Calculated properties

When Sc2CuZn3 [R-3m] is calculated with DFT-r2SCAN, the density ρ is 6.03 g/cm3, the energy relative to the most stable decomposition products is 13 meV per atom, the cohesive energy is 3.09 eV atom⁻¹ and the DOS(E_F) is 0.53 per eV per atom. We ran r2SCAN+rVV10 on cubic perovskite CsHgCl3 and found that its density ρ is 4.96 g/cm3, its energy relative to the most stable decomposition products is 7 meV per atom and its cohesive energy is 2.59 eV atom⁻¹. When Li2CrO3 [Cmc21] is calculated with r2SCAN+U, the density ρ is 2.98 g/cm3 and the energy relative to the most stable decomposition products is 78 meV per atom. Measurements on BiIrTe (pyrite-type derivative) find a density of 12.79 g/cm³ (298 K, X-ray density). When orthorhombic BiIrTe [Pca21] is calculated with rev-vdW-DF2, the density ρ is 12.32 g/cm3 and the energy relative to the most stable decomposition products is -64 meV per atom. When RbNa2LuF6 [P42] is calculated with DFT-r2SCAN, the density ρ is 4.51 g/cm3 and the cohesive energy is 4.77 eV atom⁻¹. When Sb2As2Se5I2 [C2] is calculated with r2SCAN+rVV10, the density ρ is 5.25 g/cm3, the energy relative to the most stable decomposition products is 35 meV per atom and the cohesive energy is 2.78 eV atom⁻¹. As measured, Ca0.5Th0.5AsO4 (alloy, zircon, I41/amd) has a density of 5.479 g/cm³ (directly measured density). We ran DFT-r2SCAN on tetragonal CaTh(AsO4)2 [I-4m2] and found that its density ρ is 5.45 g/cm3, its energy relative to the most stable decomposition products is -48 meV per atom and its cohesive energy is 5.59 eV atom⁻¹. We ran r2SCAN+rVV10 on BaHf(BO3)2 [R-3] and found that its density ρ is 5.61 g/cm3, its energy relative to the most stable decomposition products is -14 meV per atom and its cohesive energy is 7.11 eV atom⁻¹. When Ce4N4Te3 [Amm2] is calculated with DFT-r2SCAN, the density ρ is 6.99 g/cm3, the energy relative to the most stable decomposition products is 73 meV per atom and the cohesive energy is 5.37 eV atom⁻¹. When WO3 (P21/c) is measured, the density is 7.29 g/cm³ (298 K). We ran r2SCAN+D4 on tetragonal WO3 [P4/nmm] and found that its density ρ is 6.94 g/cm3 and its energy relative to the most stable decomposition products is 12 meV per atom. We ran DFT-r2SCAN on cubic V2H [Pn-3m] and found that its density ρ is 5.60 g/cm3, its energy relative to the most stable decomposition products is 249 meV per atom, its cohesive energy is 3.83 eV atom⁻¹ and its DOS(E_F) is 1.13 per eV per atom. We ran r2SCAN+rVV10 on Sr2Cd2P2Te [R-3m] and found that its density ρ is 5.15 g/cm3, its energy relative to the most stable decomposition products is 22 meV per atom and its cohesive energy is 3.40 eV atom⁻¹. As measured, PdAl (Pm-3m) has a density of 7.812 g/cm³ (cubic, phase stable above 1128 K, X-ray). We ran DFT-r2SCAN on B2 PdAl and found that its density ρ is 7.80 g/cm3, its energy relative to the most stable decomposition products is 35 meV per atom, its cohesive energy is 4.74 eV atom⁻¹ and its DOS(E_F) is 0.30 per eV per atom. We ran DFT-r2SCAN on tetragonal TaW4SiB2 [I4/mcm] and found that its density ρ is 15.62 g/cm3, its energy relative to the most stable decomposition products is 30 meV per atom, its cohesive energy is 7.47 eV atom⁻¹ and its DOS(E_F) is 0.47 per eV per atom. In experiments on SrAg2Si2 (I4/mmm), the density is 5.94 g/cm³ (ThCr2Si2 type, X-ray density, X-ray diffraction). We ran DFT-r2SCAN on tetragonal SrAg2Si2 [I4/mmm] and found that its density ρ is 5.91 g/cm3, its energy relative to the most stable decomposition products is 11 meV per atom, its cohesive energy is 3.68 eV atom⁻¹ and its DOS(E_F) is 0.28 per eV per atom. We ran DFT-r2SCAN on hexagonal ScTaN2 [P63/mmc] and found that its density ρ is 9.83 g/cm3, its energy relative to the most stable decomposition products is -77 meV per atom and its cohesive energy is 7.26 eV atom⁻¹. We ran DFT-r2SCAN on trigonal Li7RuRh [P3m1] and found that its density ρ is 3.32 g/cm3, its cohesive energy is 2.35 eV atom⁻¹ and its DOS(E_F) is 0.383 per eV per atom. When cubic Ca2CoH6 [Fm-3m] is calculated with DFT-r2SCAN, the density ρ is 2.84 g/cm3, the energy relative to the most stable decomposition products is -28 meV per atom, the cohesive energy is 3.13 eV atom⁻¹ and the DOS(E_F) is 0.11 per eV per atom. When cubic perovskite CsHgF3 is calculated with DFT-r2SCAN, the density ρ is 6.72 g/cm3, the energy relative to the most stable decomposition products is -15 meV per atom and the cohesive energy is 2.96 eV atom⁻¹. When hexagonal BaMgGe4 [P6/mmm] is calculated with DFT-r2SCAN, the density ρ is 5.35 g/cm3, the energy relative to the most stable decomposition products is 168 meV per atom, the cohesive energy is 3.45 eV atom⁻¹ and the DOS(E_F) is 0.36 per eV per atom. When SrCaBeN2 [P4/mmm] is calculated with DFT-r2SCAN, the density ρ is 3.43 g/cm3, the energy relative to the most stable decomposition products is 34 meV per atom and the cohesive energy is 4.48 eV atom⁻¹. When TiCrH4 [R-3m] is calculated with DFT-r2SCAN, the density ρ is 4.11 g/cm3, the energy relative to the most stable decomposition products is -2 meV per atom, the cohesive energy is 3.20 eV atom⁻¹ and the DOS(E_F) is 0.25 per eV per atom. We ran r2SCAN+rVV10 on trigonal BiNb6S8 [P-3] and found that its density ρ is 6.31 g/cm3, its energy relative to the most stable decomposition products is 62 meV per atom, its cohesive energy is 5.68 eV atom⁻¹ and its DOS(E_F) is 0.31 per eV per atom. When Ca2VN3 [Cmc21] is calculated with r2SCAN+rVV10, the density ρ is 3.70 g/cm3, the energy relative to the most stable decomposition products is 112 meV per atom and the cohesive energy is 5.31 eV atom⁻¹. We ran r2SCAN+rVV10 on tetragonal Rb3Tl2Cl5 [P4/mmm] and found that its density ρ is 4.91 g/cm3, its energy relative to the most stable decomposition products is 3 meV per atom and its cohesive energy is 3.23 eV atom⁻¹. We ran DFT-r2SCAN on monoclinic Cs2Ti5O11 [C2/m] and found that its density ρ is 4.20 g/cm3, its energy relative to the most stable decomposition products is -3 meV per atom and its cohesive energy is 6.25 eV atom⁻¹. We ran r2SCAN+rVV10 on LiCa2PtN2 [Pmmm] and found that its density ρ is 5.32 g/cm3, its energy relative to the most stable decomposition products is 16 meV per atom, its cohesive energy is 4.45 eV atom⁻¹ and its DOS(E_F) is 0.14 per eV per atom. When tetragonal CaAu2 [I4/mmm] is calculated with DFT-PBEsol, the density ρ is 11.70 g/cm3 and the DOS(E_F) is 0.36 per eV per atom. We ran DFT-r2SCAN on orthorhombic Ca2ZnP2 [Pmmn] and found that its density ρ is 3.14 g/cm3, its energy relative to the most stable decomposition products is 31 meV per atom and its cohesive energy is 3.61 eV atom⁻¹. We ran r2SCAN+U on rhombohedral LiMoO2 [R-3m] and found that its density ρ is 5.53 g/cm3 and its energy relative to the most stable decomposition products is -33 meV per atom. When half-Heusler ScNiBi [F-43m] is calculated with r2SCAN+rVV10, the density ρ is 8.78 g/cm3, the energy relative to the most stable decomposition products is -143 meV per atom and the cohesive energy is 4.60 eV atom⁻¹. As measured, TiO2 (Pnma) has a density of 3.87 g/cm³ (TiO2-R (ramsdellite)). As measured, TiO2 (phase not stated) has a cohesive energy of 456 kcal/mol (total bonding energy per mole of formula units). When ramsdellite TiO2 [Pnma] is calculated with DFT-r2SCAN, the density ρ is 3.90 g/cm3, the energy relative to the most stable decomposition products is 57 meV per atom and the cohesive energy is 6.72 eV atom⁻¹.